Compound, Case, Functional, Remark, Result
clean Ru(0001), "surface Ru atom (bonded to 9 Ru, and to Al and C of the adsorbate; 0.1 Å above the adsorbate-free surface's top heavy atom; one of 2 alike) beside intact adsorbed AlHMe2, adsorption density 0.99 nm⁻²", PBEsol ΔSCF on r2SCAN+rVV10 geometries, "its lab check passed, but had no case like this; at best metastable, as a reacted form is lower", "core-level Ru 3d5/2 binding energy (from the Fermi level, calibrated to one measured line) 279.72 eV; core-level Ru 3d5/2 binding-energy shift (relative to the substrate's own line) -0.28 eV"
Ir(111) with a quarter monolayer of O adsorbed at fcc hollows in a (2×2) pattern, "N atom (bonded to O of the surface) of reacted NF3 (split into NO (with O from the slab, with no bond to the surface) and 3 × F (on Ir)), adsorption density 0.98 nm⁻²", PBEsol ΔSCF on r2SCAN+rVV10 geometries, "its lab check passed, but had no case like this; other products may be lower", "core-level N 1s binding energy (from the Fermi level, calibrated to one measured line) 400.71 eV"
amorphous gallium zinc oxide (1:2 Ga:Zn) with one O replaced by N, "O site with Ga–O = 1.82 Å and Zn–O = 1.92, 1.99 Å before defect formation", r2SCAN meta-GGA, "a learned potential made the glass; not checked against measurements, and a related check on crystals missed; a single hole may be bound too weakly; one site in one model; the holes would rather be in the valence band", effective correlation energy U 1.25 eV
gas-phase dissociative electron attachment e⁻ + PH2(SiMe3) → PH2⁻ + SiMe3, -, CCSD(T)//ωB97X-D3(BJ), not checked against measurements, thermochemical threshold energy at 0 K 2.00 eV